[r2SCAN meta-GGA] V2IrC (space group P63/mmc): E_f = -0.62 eV per atom